Calculated properties

crystal; space group; case; theory; remark; result
TaNi4Pb; F-43m; -; r²SCAN; -; V/N 13.3 Å³/atom
Hf2ZrNbWC5; P6_3mc; -; r²SCAN; -; "ρ_calc 11.07 g/cc; E_hull (compound itself excluded from the hull) 22 meV per atom; energy of cohesion 7.88 eV atom⁻¹"
Al2CO; I-42d; -; r²SCAN; -; bulk modulus K 167 GPa
Ba2CBi; Cc; -; r²SCAN+rVV10; -; calculated band gap 1.03 eV
Cu2Se3; C2; -; HSE06; -; "calculated direct band gap 1.16 eV; calculated E_gap with SO coupling 0.45 eV"
(NH4)8TcO4(IO4)7; P-4; -; HSE06+D3; -; V/N 11.1 Å³/atom
NiCuSn2; P-3m1; (10-10) surface, no spin; r²SCAN; -; E_surf 1.10 J m⁻²
GdMgBO4; Pnma; -; r²SCAN; the magnetic order is undecided; "largest atom-resolved magnetic moment 6.84 μB; magnetization 0.00 T; magnetic energy difference ΔE = E_other − EFM (lowest-energy other order) 0.0 meV per magnetic atom"
TlInW2O8; P-3m1; -; r²SCAN+rVV10; -; ΔEf -2.05 eV atom⁻¹
Ti2Al2C; P-3m1; (0001) surface; r²SCAN; on (0001), next to Al; E_ads(dissociated H2, adjacent fragments, r2SCAN) 0.04 eV
NiTi7O16; P2/c; -; r²SCAN; -; V/N 11.2 Å³/atom
Cu7Mo3O15(ClO4)(OH); P1; -; HSE06; the magnetic order is undecided; net spin moment 0.03 Bohr magnetons per atom
cryolite-type Na3CuF6; -; -; r²SCAN+U; -; V/N 11.9 Å³/atom
Cd2PoSe; I-42d; -; HSE06; -; ΔEf -0.57 eV atom⁻¹
CrGeO5; P4/n; -; r²SCAN+rVV10; -; net spin moment 0.00 Bohr magnetons per atom
Ti6C2O(1 0 1) surface; P4_2/mnm; -; r²SCAN; -; E_surf 2.64 J m⁻²